First-principles data

Calculations on Ti8AlGa5 (C2/m) with DFT-r2SCAN yield a V/N of 15.6 Å^3/atom.

With SCAN, we obtain for Ti6InSb2 (P-62m) an average DOS within approximately ±0.4 eV of the Fermi level of 0.741 states/eV per atom.